Simulation summary

According to r²SCAN+SOC, holes in TbAsO4 in I41/amd has a Seebeck coefficient at 900 K (doping 1e+18 per cm³) of 876 μV/K, a Seebeck coefficient at 900 K (doping 1e+19 per cm³) of 678 μV/K, a Seebeck coefficient at 900 K (doping 1e+20 per cm³) of 480 μV/K and a Seebeck coefficient at 900 K (doping 1e+21 per cm³) of 282 μV/K.

At the r²SCAN+rVV10 level, C8H10MnN12 in P-1 shows a mean phonon frequency (Mn) of 175 cm-1, a mean phonon frequency (C) of 876 cm-1, a mean phonon frequency (N) of 654 cm-1 and a mean phonon frequency (H) of 1689 cm-1.

According to r2SCAN meta-GGA, orthorhombic calcium titanate has a Frohlich binding (hole) of 392 meV and a Frohlich binding (electron) of 191 meV.

According to r²SCAN+U, VCrO3 in R-3 (T = 300 K) has a lattice thermal conductivity (a) of 33 W/(m K), a lattice thermal conductivity (b) of 33 W/(m K) and a lattice thermal conductivity (c) of 36 W/(m K).

At the HSE06+SOC level, electrons in CaB2O(OH)6·2H2O in P-1 shows a Seebeck coefficient at 600 K (doping 1e+18 per cm³) of -508 μV/K, a Seebeck coefficient at 600 K (doping 1e+19 per cm³) of -312 μV/K and a Seebeck coefficient at 600 K (doping 1e+20 per cm³) of -134 μV/K.

According to r2SCAN meta-GGA, sodium zinc orthosilicate in Pc has a largest longitudinal e of 0.86 C/m², a largest longitudinal d of 12.3 pC/N, a largest shear d of 19.7 pC/N, a size of hydrostatic d of 2.1 pC/N, a largest longitudinal g of 170 mV m/N and a largest thickness coupling k2 of 9.1 %.

At the r2SCAN meta-GGA level, lithium disilicate in Ccc2 shows an isochoric specific heat at 298 K of 0.939 J/(g K).

According to r2SCAN meta-GGA, HgCu2SiSe2S2 in Fmm2 has an isochoric specific heat at 298 K of 0.316 J/(g K).

At the HSE06+SOC level, holes in InAlF4 in C2/c shows a Seebeck coefficient at 600 K (doping 1e+18 per cm³) of 644 μV/K, a Seebeck coefficient at 600 K (doping 1e+19 per cm³) of 446 μV/K, a Seebeck coefficient at 600 K (doping 1e+20 per cm³) of 248 μV/K and a Seebeck coefficient at 600 K (doping 1e+21 per cm³) of 68 μV/K.

At the r2SCAN meta-GGA level, Sn2Be2As3P in C2 (remark: signs depend on the cell's orientation) shows a piezoelectric strain coefficient (d34) of 0.9 pC/N and a piezoelectric strain coefficient (d36) of 0.8 pC/N.

According to r2SCAN meta-GGA, Al3InSb4 in P-43m has a rms displacement along one axis (Al, 0 K) of 5.4 pm, a rms displacement along one axis (Al, 300 K) of 10.7 pm, a rms displacement along one axis (In, 0 K) of 4.2 pm, a rms displacement along one axis (In, 300 K) of 11.2 pm, a rms displacement along one axis (Sb, 0 K) of 4.0 pm and a rms displacement along one axis (Sb, 300 K) of 10.1 pm.

At the r²SCAN+rVV10 level, 2H-tungsten disulfide in P6_3/mmc shows a cohesive energy with spin-orbit coupling of 5.60 eV/atom. Experiment gives WS2 (P63/mmc) a cohesive energy of 5.71 eV per atom (heats of formation).

According to r²SCAN+SOC, conduction-band electrons in IrPTe in P2_13 (remark: The undoped crystal's own electrons and holes change the coefficient by 10 μV/K or more up to 10¹⁸ per cm³ at 900 K, and the second set's often at heavier doping and lower temperature too. Those values hang on the gap, and on giving electrons and holes the same relaxation time. r2SCAN usually makes a gap too narrow. HSE06 gives these bands a gap of 1.45 eV) has a Seebeck coefficient at 900 K (doping 1e+18 per cm³) of -506 μV/K, a Seebeck coefficient at 900 K (doping 1e+19 per cm³) of -402 μV/K, a Seebeck coefficient at 900 K (doping 1e+20 per cm³) of -217 μV/K and a Seebeck coefficient at 900 K (doping 1e+21 per cm³) of -100 μV/K.

At the r2SCAN meta-GGA level, sodium metaphosphate in P-1 shows a mean on site force constant (Na) of 57 N/m, a mean on site force constant (P) of 1036 N/m and a mean on site force constant (O) of 383 N/m.

At the r²SCAN+rVV10 level, Sn2Sr5P6 in Pbam (T = 600 K) shows a frequency below which heat is carried in 100 nm grains (50%) of 55 cm-1 and a frequency below which heat is carried in 100 nm grains (90%) of 122 cm-1.

At the r2SCAN meta-GGA level, Ir3Si4 in Pnma (at 600 K) (remark: metallic, and in good metals electrons carry most of the heat; the lattice part leaves out scattering by electrons, so may be too high) shows a lattice thermal conductivity of 4.1 W/(m K), an isotopically pure lattice thermal conductivity of 4.1 W/(m K), a lattice thermal conductivity in 100 nm grains of 3.1 W/(m K), a lattice thermal diffusivity of 1.5 mm²/s, an isochoric heat capacity of 2.75 MJ/(m³ K) and a heat capacity weighted anharmonic linewidth percent of frequency of 2.3.

At the r2SCAN meta-GGA level, CuMgYP2 in P3m1 (T = 300 K) shows a lattice thermal conductivity within one 100 nm grain (a) of 2.2 W/(m K), a lattice thermal conductivity within one 100 nm grain (b) of 2.2 W/(m K) and a lattice thermal conductivity within one 100 nm grain (c) of 1.1 W/(m K).

According to r²SCAN+SOC, holes in zinc-blende GaP in F-43m has a Seebeck coefficient at 600 K (doping 1e+18 per cm³) of 621 μV/K, a Seebeck coefficient at 600 K (doping 1e+19 per cm³) of 424 μV/K, a Seebeck coefficient at 600 K (doping 1e+20 per cm³) of 234 μV/K and a Seebeck coefficient at 600 K (doping 1e+21 per cm³) of 81 μV/K.

According to r2SCAN meta-GGA, LaIrGe in I41md has a vibrational free energy (50 K) of 21 meV/atom, a vibrational free energy (100 K) of 15 meV/atom, a vibrational free energy (200 K) of -12 meV/atom, a vibrational free energy (298 K) of -51 meV/atom, a vibrational free energy (600 K) of -213 meV/atom and a vibrational free energy (1000 K) of -488 meV/atom.

At the r²SCAN+rVV10 and r²SCAN level, In2Ca2S5 in P-3m1 shows a strongest infrared line of 239 cm-1, a strongest infrared line's intensity of 1908 km/mol, a total infrared intensity of 3228 km/mol and a highest polar longitudinal frequency of 421 cm-1.

At the r2SCAN meta-GGA level, BaAlBO4 in Cm (remark: signs depend on the cell's orientation) shows a second-harmonic coefficient (d11) of -3.27 pm/V, a second-harmonic coefficient (d33) of -3.00 pm/V, a second-harmonic coefficient (d32) of 1.89 pm/V, a second-harmonic coefficient (d12) of 1.73 pm/V, a second-harmonic coefficient (d13) of 1.18 pm/V and a second-harmonic coefficient (d31) of 1.11 pm/V.

At the r2SCAN meta-GGA level, SrNi2P4 in Fddd shows a resistivity at 300 K (a) of 45 μΩ cm, a resistivity at 300 K (b) of 34 μΩ cm and a resistivity at 300 K (c) of 50 μΩ cm.

At the r2SCAN meta-GGA level, Cu4SiP8 in I4_1/a shows a highest phonon frequency of 520 cm-1, a highest longitudinal phonon frequency at gamma of 516 cm-1, a mean phonon frequency of 265 cm-1, a Debye temperature of the mean phonon frequency of 509 K, a widest phonon gap of 61 cm-1 and a zero point energy of 49.3 meV/atom.

According to r2SCAN meta-GGA, YNi2Al3 in P6/mmm has a resistivity at 300 K of 15.0 μΩ cm.

According to HSE06+SOC, hole transport in WCdSr2O6 in P2_1/c has a highest power factor over relaxation time (300 K) of 23 ×10¹⁰ W/(m K² s), a highest power factor over relaxation time (600 K) of 29 ×10¹⁰ W/(m K² s) and a highest power factor over relaxation time (900 K) of 29 ×10¹⁰ W/(m K² s).

According to HSE06 hybrid DFT, CrMgBaF7 in P2_1/c has an electronic permittivity of 2.31, a refractive index of 1.52, a birefringence of 0.014, a reflectance below the gap of 0.043 and an electronic polarisability of 9.36 Å³ per formula unit.

At the r2SCAN meta-GGA level, B2 ErZn in Pm-3m shows a rms displacement along one axis at 298 K (Er) of 0.095 Å and a rms displacement along one axis at 298 K (Zn) of 0.115 Å.

At the r²SCAN+U level, cobalt chromate in Cmcm (T = 300 K) shows a lattice thermal conductivity (a) of 11 W/(m K), a lattice thermal conductivity (b) of 7.5 W/(m K) and a lattice thermal conductivity (c) of 7.4 W/(m K).

At the r2SCAN meta-GGA level, InAl7N8 in Cm shows a percent change of axes for 1 percent of volume (a) of 0.35, a percent change of axes for 1 percent of volume (b) of 0.34 and a percent change of axes for 1 percent of volume (c) of 0.34.

At the r2SCAN meta-GGA level, Nd2CuS2O14Te2 in P-1 shows a vibrational free energy (50 K) of 78 meV/atom, a vibrational free energy (100 K) of 76 meV/atom, a vibrational free energy (200 K) of 65 meV/atom, a vibrational free energy (298 K) of 47 meV/atom, a vibrational free energy (600 K) of -41 meV/atom and a vibrational free energy (1000 K) of -211 meV/atom.

At the r²SCAN+rVV10 level, Ca2PI in R-3m (T = 600 K) shows a lattice thermal conductivity within one 100 nm grain (a) of 1.5 W/(m K), a lattice thermal conductivity within one 100 nm grain (b) of 1.5 W/(m K) and a lattice thermal conductivity within one 100 nm grain (c) of 0.68 W/(m K).

According to r²SCAN and HSE06, CsReH5P3O12 in P-1 has an electronic permittivity of 2.50, an ionic permittivity of 3.74, a refractive index of 1.58, a birefringence of 0.038, a reflectance below the gap of 0.051 and an electronic polarisability of 22.3 Å³ per formula unit.